Computed values

PdNi4In (F-43m), Ga-on-In substitution (GaIn), 1/4 substitution
functional: HSE06
remark: doubtful: it includes the strain energy of another functional's geometry
substitutional energy: 0.21 eV